Computed values

Q: What does r2SCAN+rVV10//rev-vdW-DF2 give for the reaction HfH(cyclo[CCHCHCHCH])(NH)* → HfH(cyclo[CCHCHCHCH])* + NH* on Hf/N-terminated HfN(100) (remark: this method puts whole depositions too far uphill)?
A: The ΔE$_r$ (each adsorbed species calculated separately) is 1.97 eV.

Task: estimate the rev-vdW-DF2 result for the elementary step CH$_3$CH$_2$I* ⟶ CH$_3$CHI* + H* on a Ru(0001) surface precovered with 4-isopropyltoluene at 0.6 nm⁻² (1.59 nm² cell, cymene: p-cymene) (remark: not checked against measurements).
Answer: ΔE$_r$ (each adsorbed species calculated separately) 1.50 eV